First-principles data

With PBE, we obtain for monoclinic GeN₂Sn (No. 14) (remark: doubtful) an electron effective mass of 0.56 m₀.
With rigid-ion Morse (force field), we obtain for hexagonal O₄SiZr (No. 186) (+2% equibiaxial strain in (0001)) an elastic strain energy of 7.989 meV/atom and an average in-plane normal stress (+ tensile, − compressive) of 2.680 GPa.
With PBE+D3(BJ), we obtain for HfMoSe4 (P-3m1) (+1.5% biaxial strain in the (0001) plane) a density of states N(E) averaged over approximately E_F ± 0.4 eV of 0.186 states/eV per atom, an elastic strain energy of 5.334 meV/atom and an average in-plane normal stress (+ tensile, − compressive) of 2.670 GPa.
With vdW-DF-C09, we obtain for hexagonal Ge₆Mn₃Nb₃Y (No. 183) a density of states N(E) averaged over approximately E_F ± 0.4 eV of 0.499 states/eV per atom, a spin polarization P close to the Fermi level of 11.38 % and a largest local magnetic moment (spin contribution) of 2.102 μB.
Calculations on monoclinic GeO₃Sn (No. 12) (+1.5% equibiaxial strain in (001)) with r2SCAN+D3(BJ) yield a V/N of 13.8 Å³ per atom.
Calculations on trigonal PtS₄Sn (No. 156) with PBE+D3(BJ) yield an isotropic shear modulus μ (Hill approximation) of 26.67 GPa, a Young's modulus (Voigt–Reuss–Hill average) of 66.44 GPa, an elastic constant C11 of 156.8 GPa, an elastic constant C12 of 45.81 GPa and an elastic constant C13 of 18.07 GPa.
With LDA, we obtain for monoclinic AlAsInP (No. 6) (remark: doubtful) an electron effective mass of 0.29 m₀.
With LDA, we obtain for tetragonal GeMgO₂ (No. 99) (at p = 1.5 GPa) an electron effective mass of 0.82 m₀.
Calculations on tetragonal HfO₆Pb₂Ti (No. 123) with SevenNet-l3i5 (machine-learned potential) yield an elastic constant C44 of 75.49 GPa.
Calculations on orthorhombic B₂InN₃ (No. 36) (+1.5% (100) biaxial strain, out-of-plane dimension fixed) with r2SCAN yield a calculated direct band gap of 1.009 eV.
Calculations on a sheet of GeSc2Se2Te2 with rVV10 (remark: doubtful) yield a WF of 5.89 eV.
Calculations on Ga2Al3As5 (R3m) with SevenNet-0 (machine-learned potential) yield a min. optical phonon freq. at Γ (imag. as negative) of 46.83 cm⁻¹.
Calculations on ZrSi (P63/mmc) (-0.8% biaxial strain in the (0001) plane) with PBEsol (remark: doubtful: the k-mesh, or the interpolation on it, may be too coarse) yield a density of states N(E) averaged over approximately E_F ± 0.2 eV of 0.391 states/eV per atom and an average Fermi velocity of 3.891 10⁵ m/s.
Calculations on tetragonal CdF₄Ni (No. 123) with LDA (remark: not the ground state) yield a V/N of 11.0 Å³ per atom.
Calculations on LaBiAl2O6 (R32) with MACE-MPA-0 (machine-learned potential) (remark: without LO-TO splitting) yield a highest phonon wavenumber at q = 0 (without LO–TO splitting) of 706 cm⁻¹.
Calculations on an atomically thin sheet of Se₄SnTa (ε_biax = +2% in plane) with PBE yield a density of states N(E) averaged over approximately E_F ± 0.2 eV of 0.455 states/eV per atom, an elastic strain energy of 6.433 meV/atom and a mean in-plane 2D stress (positive = tensile) of 1.188 N/m.
Calculations on rhombohedral InNaSe₂ (No. 166) (uniaxially strained by +2.4% along [11̄00], zero transverse strain) with PBE yield a calculated E_gap of 1.04 eV.
Calculations on ZrSn3S8 (R-3m) (+1.6% uniaxial strain along [0001]) with r2SCAN+D3(BJ)-ATM yield an elastic strain energy of 1.526 meV/atom and a uniaxial stress σ (positive in tension) of 1.305 GPa.
With vdW-DF-C09, we obtain for trigonal GaIn₂Te₄ (No. 156) a heat of formation of -0.21 eV atom⁻¹.
With rigid-ion Morse (force field), we obtain for orthorhombic GeO₄Si (No. 65) (-0.5% equibiaxial strain in (100)) a V/N of 8.8 Å³ per atom.
Calculations on trigonal Ge₄Ni₃PtRu₃ (No. 156) (-1.5% equibiaxial strain in (0001)) with PBEsol yield a unit-cell parameter a of 3.949 Å, a unit-cell edge length c of 11.03 Å, a volumetric mass density of 10.75 g/cc, a mean NN distance of 2.401 Å, a minimum first-shell distance around Ge of 2.282 Å and a longest Ge–X distance (X = first-shell neighbor) of 2.807 Å.
Calculations on Ge3SnI8 (P3m1) with HSE06@PBE yield a calculated E_gap of 2.21 eV.
Calculations on orthorhombic N₄TiZr₃ (No. 47) (-0.8% equibiaxial strain in (010)) with PBE yield a unit-cell parameter a of 3.172 Å, a unit-cell edge length b of 4.546 Å, a unit-cell edge length c of 6.343 Å, a volumetric mass density of 6.854 g/cc, a mean NN distance of 2.223 Å and a minimum first-shell distance around Zr of 2.222 Å.
Calculations on InGa2BP4 (P3m1) (P3m1 order with 20% unlike pairs) with PBE yield a calculated E_gap of 0.00 eV.
With PBEsol, we obtain for LaAgO2 (R-3m) (+2% uniaxial strain along [0001]) a V/N of 19.0 Å³ per atom.
Calculations on K5LiSe3 (P-62m) (at 1 GPa) with PBE yield a V/N of 33.6 Å³ per atom.
With r2SCAN, we obtain for Hf2SeTe3 (Pm) a volumetric mass density of 7.264 g/cc, a mean NN distance of 2.779 Å, a unit-cell parameter a of 6.823 Å, a unit-cell edge length b of 3.944 Å, a unit-cell edge length c of 6.956 Å and a conventional unit cell angle β of 90.32 °.
Calculations on tetragonal Al₅As₇In₂ (No. 119) (-1.5% equibiaxial strain in (110)) with PBEsol yield a unit-cell parameter a of 4.100 Å, a unit-cell edge length c of 39.91 Å, a volumetric mass density of 4.403 g/cc, a mean NN distance of 2.477 Å, a minimum first-shell distance around As of 2.452 Å and a longest As–X distance (X = first-shell neighbor) of 2.595 Å.
With PBE, we obtain for monoclinic Ni₃PtSi₄ (No. 6) (-1.5% [010] uniaxial strain) a V/N of 13.0 Å³ per atom.
Calculations on Pb2ZrTiO6 (I4mm) (+1.5% biaxial strain in the (001) plane) with PBEsol yield a V/N of 13.5 Å³ per atom.
With PET-OMat-S (machine-learned potential), we obtain for monoclinic Ni₅Pd₂PtSi₈ (No. 6) (remark: without LO-TO splitting) a highest phonon wavenumber at q = 0 (without LO–TO splitting) of 427 cm⁻¹.
Calculations on orthorhombic MoO₆W (No. 74) (+1.5% [010] uniaxial strain) with r2SCAN yield a V/N of 14.2 Å³ per atom.